Q: What does LAK on r2SCAN geometries give for an O atom (bonded to 1 In and 2 Ga; 3.61 Å from the defect) at an O vacancy holding one H (charge -1; as H on metal; the missing O was bonded to 2 In and 2 Ga; nearest metals Ga at 1.8 Å, In at 2.4 Å, Ga at 2.5 Å, In at 3.1 Å and In at 3.3 Å) in amorphous indium gallium zinc oxide with an atomic ratio of In:Ga:Zn = 2:3:1 (remark: such values missed their lab check; a learned potential made the glass; it may ionize in a larger cell; metals trap two of the electrons, and in HSE06 such forms are almost never as stable as charge +1)?
A: The ¹⁷O NMR quadrupolar coupling parameter C_Q is 5.11 MHz.

Q: What does RPBE//rev-vdW-DF2 give for WOF4(ads) → WF4(ads) + O(ads) on WSi2(112) (tetragonal, Si termination, I precoverage 5.6 nm⁻²) (1.24 nm² of surface per periodic cell) (remark: the layer has a lower arrangement that the search missed; the surface itself rearranges; the layer rearranges into a higher form than its reference, and a lower one may exist; may include a further rebuilding of the surface; DFT didn't follow the whole path; it binds differently on the clean surface; the clean surface's value is doubtful)?
A: The transition-state energy relative to that on the clean surface, both referenced to the gas phase is 2.20 eV.

Task: estimate the r2SCAN molecular dynamics result for one impact of a neutral 50 eV Kr atom on Si(100)-2×1 fully covered by Cl-Si-Si-Cl dimers (normal incidence, impact parameter 1.91 Å to Si (1.2 Å below the top) and 0.14 Å to another Si (2.5 Å below the top), slab at 0 K, depths below the host's highest atom, negative above it) (remark: one trajectory, not a mean).
Answer: substrate kinetic energy Ek at 38 fs 0.69 eV, substrate kinetic energy Ek at 44.3 fs 0.81 eV, substrate kinetic energy Ek at 58.2 fs 8.83 eV, substrate kinetic energy Ek at 117 fs 22.42 eV, substrate kinetic energy Ek at 316.2 fs 7.63 eV and substrate kinetic energy Ek at 583.2 fs 6.05 eV

Q: What does DD-PBE0 on HSE06 geometries give for Sc on Hf's site next to Ti on Hf's site in HfZrO4 (space group Pc) (polar orthorhombic phase, Hf and Zr in alternate (001) planes, charge 0, spin 1/2, about C1 symmetry, nucleus: O with 1 Sc at 2.16 Å, 1 Ti at 2.16 Å, 1 Zr at 2.28 Å and 2 O at 2.40 to 2.48 Å, with the most spin) (remark: a lower, rearranged state exists)?
A: The a_iso(¹⁷O) is -45.7 MHz, the anisotropic part b of the ¹⁷O hyperfine interaction (A∥ = a_iso + 2b) is -116 MHz, the ¹⁷O quadrupole coupling constant is -12.6 MHz and the local spin population from Voronoi analysis is 0.769 electrons.

Q: What does r2SCAN give for an La atom dissolved interstitially in amorphous In2O3 (q = +3 e, averaged over the simulation cells) (remark: a learned potential made the glass)?
A: The Bader charge of lanthanum (La) at the saddle point of the diffusion hop is 2.13 e, the M_tot (migration transition state) is 0.0 μB, the La nearest-neighbor distance at the top of the migration barrier is 2.25 Å and the strain energy of the glass at the transition state of migration is 7.68 eV.

Task: estimate the HSE06 ΔSCF on r2SCAN+rVV10 geometries result for a C atom (in C6H18AlN3; bonded to 3 H and N; C-N 1.49 Å; one of 2 alike) of reacted Al(NMe2)3 (inserted into a surface Ge-Si bond) on (100)-oriented Si0.5Ge0.5 in the 2×1 dimer reconstruction with one chemisorbed H at every dimer atom (surface coverage 0.82 nm⁻²) (remark: its lab check passed, but had no case like this; one random arrangement of the alloy; other products may be lower).
Answer: C 1s BE (vs. E_vac of the adsorbate-free surface, one-point calibration to experiment) 290.62 eV

Q: What does optB88-vdW//rev-vdW-DF2 give for the reaction RuOF4* + Si* → RuOF3* + SiF* on Ru(0001) precovered with 11.8 Si per nm² (1.02 nm² cell) (remark: the same calculation in rev-vdW-DF2 missed its lab check on clean surfaces' barriers; the layer has a lower arrangement that the search missed; the barrier may be too high, as the path starts above the reactants' lowest state; the surface itself rearranges; the layer rearranges into a higher form than its reference, and a lower one may exist; only an estimate, as no saddle converged)?
A: The transition-state energy relative to that on the clean surface, both referenced to the gas phase is -0.64 eV.

Q: What does TASK on r2SCAN geometries give for H-doped In2O3 (Ia-3, 4.8×10²⁰ cm⁻³, 1.04% of O sites substituted) (periodic dopants in charge state q = 0, undoped lattice parameters from r2SCAN, w/o SOC) (remark: the same calculation in HSE06 missed its lab check)?
A: The theoretical energy gap change of the dopant-free host with an equal number of excess electrons in a homogeneous neutralizing background is -0.025 eV, the upward shift of the absorption onset energy (pristine host, same electron density, uniform neutralising background) is 0.746 eV, the conductivity effective mass of the undoped host with an equal electron concentration in jellium is 0.344 m₀ and the bare free-carrier plasmon energy of the impurity-free host with the same number of added electrons in jellium is 1.38 eV.

Task: estimate the HSE06 result for a W-site Hf next to a Se-site O in an unsupported 2H-WSe2 monolayer (remark: not checked against measurements).
Answer: binding energy Eb (positive = bound) for neutral defects 0.53 eV

Q: What does LC-ωPBE-D3(BJ)/SMD//B3LYP-D4 give for the reaction SiH(SiH3)2-SiH3 + HF (Si-Si cleavage, aqueous, Si cluster model) (+1 explicit H2O, [etchant] = 1 M, associative route) (remark: this method missed its lab check)?
A: The effective activation Gibbs energy at 25 °C (maximum rise above the lowest preceding minimum, reactants included) is 176.0 kJ mol⁻¹ and the per-bond log10 TST rate (rate in s⁻¹) for 1 M etchant at T = 25 °C is -18.0.

Q: What does ωB97M-V with measured sublimation enthalpies and rev-vdW-DF2's formation energy of the solid give for the gas–solid reaction Ni(CH2CHCH2)2(g) + 3 Al(CH3)3(g) + 5/2 H2(g) -> NiAl(s) + 2 Al(CH2CHCH2)(CH3)2(g) + 5 CH4(g) (remark: this method missed its lab check)?
A: The ΔHr at 298 K is -5.57 eV.

Task: estimate the RPBE result for diffusion of the pair of substitutional Cl and a vacancy on Si sites along the coincidence interface of tetragonal MoSi2(110) with Ti-terminated TiN(111) (matched at 4:9 surface cells, rotated by 0.1°, TiN strained by 0.9% and 0.6%) (remark: the same calculation in r2SCAN missed its lab check; an idealized interface).
Answer: migration barrier along [-111] 3.46 eV, Em (in-plane, ⊥ [-111]) 3.46 eV, minimum migration barrier over directions, relative to the bulk value 2.09 eV and migration barrier in the easiest direction minus the bulk's, plus the segregation energy -0.16 eV

Task: estimate the RPBE//rev-vdW-DF2 result for adsorbed MoOCl on the Si-terminated (110) surface of Mo3Si at a preadsorbed Si coverage of 14.8 atoms nm⁻² (1.35 nm² of surface per periodic cell) (remark: the same calculation in rev-vdW-DF2 missed its lab check on clean surfaces; an adsorbed state may be short-lived; the layer has a lower arrangement that the search missed).
Answer: ΔE_ads (negative for stable adsorption) -3.89 eV and coverage-induced change in adsorption energy from the clean surface (positive if weaker) 0.05 eV

Q: What does TASK give for N on Si's site near the interface of SiO2 on Si0.75Ge0.25(001) strained to Si (depth in Si0.75Ge0.25 = 8.1 Å, relative to interface 1) (remark: one site in one model; shallow levels aren't counted)?
A: The stable charge state q at EF = EV (Si0.75Ge0.25) is 0.00 e and the stable defect charge state at EF = EC of Si0.75Ge0.25 is -1 e.

Q: What does PBEsol ΔSCF on HSE06 geometries give for an O atom (bonded to 1 H at 1.01 Å and 2 Ge at 1.89 to 1.98 Å; bonded to the added H; 0.6 Å into the amorphous GeO2 from the interface) at interstitial H (charge +1; 1.0 Å into the amorphous GeO2 from the interface) in a stack of GeO2 on (001)-oriented Ge (remark: atoms' shifts narrowly missed their lab check; one small model of the interface)?
A: The O 1s core-level shift (CLS) referenced to the same atom in the defect-free cell is 2.08 eV, the O 1s initial-state shift referenced to the same atom without the defect is 1.87 eV and the final-state component of the O 1s CLS vs. the same atom in the defect-free cell is 0.21 eV.

Q: What does r2SCAN + T-matrix and Boltzmann transport give for a La_{In} center in zinc blende InAs (neutral defects at 1e20 cm⁻³) (remark: this method missed its lab check; the host's gap nearly or wholly closes in this functional)?
A: The mean phonon-defect scattering rate at 0.5 THz (mass perturbation only) is 0.0030 ns⁻¹, the mean phonon-defect scattering rate at 1 THz (mass perturbation only) is 0.10 ns⁻¹, the mean phonon-defect scattering rate at 1.5 THz (mass perturbation only) is 2.4 ns⁻¹ and the mean phonon-defect scattering rate at 2 THz (mass perturbation only) is 1.6 ns⁻¹.